{"formula": "the reaction CH3NH* → CH2NH* + H* on Al/Co-terminated CoAl(110)", "xc": "harmonic transition-state theory on RPBE//rev-vdW-DF2", "log₁₀ of the forward rate constant k_f (s⁻¹) at 200 °C": 7.4, "log₁₀ of the forward rate constant k_f (s⁻¹) at 300 °C": 8.3, "log₁₀ of the forward rate constant k_f (s⁻¹) at 400 °C": 9.0, "log10 of the reverse rate constant in s⁻¹ at 300 °C, per site at unit coverages": 3.9}
{"formula": "reaction Si3H8(a) → SiH3SiH2SiH2(a) + H(a) on RhSi(011) in the MnP structure with Si termination (axes b < a < c)", "xc": "harmonic transition-state theory on rev-vdW-DF2", "remark": "this method missed its lab check on barriers; it probably has a faster way to split; no saddle, as the path falls straight to the products", "log₁₀ of the forward rate constant k_f (s⁻¹) at 200 °C": 12.1, "log₁₀ of the forward rate constant k_f (s⁻¹) at 300 °C": 12.3, "log₁₀ of the forward rate constant k_f (s⁻¹) at 400 °C": 12.5, "log10 of the reverse rate constant in s⁻¹ at 300 °C, per site at unit coverages": 2.5, "log10 of the reaction probability per gas-surface collision at 300 °C": 0.0}
{"formula": "the reaction CO* → C* + O* on Si-terminated tetragonal MoSi2(112)", "xc": "harmonic transition-state theory on optB88-vdW//rev-vdW-DF2", "remark": "the same calculation in rev-vdW-DF2 missed its lab check on barriers; the surface itself rearranges", "log₁₀ of the forward rate constant k_f (s⁻¹) at 200 °C": 4.6, "log₁₀ of the forward rate constant k_f (s⁻¹) at 300 °C": 5.9, "log₁₀ of the forward rate constant k_f (s⁻¹) at 400 °C": 6.8, "log10 of the reverse rate constant in s⁻¹ at 300 °C, per site at unit coverages": 0.7, "log10 of the reaction probability per gas-surface collision at 300 °C": -4.1}
{"formula": "reaction Al(C2H5)(acac)* → Al(C2H5)* + acac* on Al-terminated θ-CuAl2(001)", "case": "acac: acetylacetonate", "xc": "harmonic transition-state theory on rev-vdW-DF2", "remark": "this method missed its lab check on barriers; DFT didn't follow the whole path", "log₁₀ of the forward rate constant k_f (s⁻¹) at 200 °C": 3.4, "log₁₀ of the forward rate constant k_f (s⁻¹) at 300 °C": 5.0, "log₁₀ of the forward rate constant k_f (s⁻¹) at 400 °C": 6.1}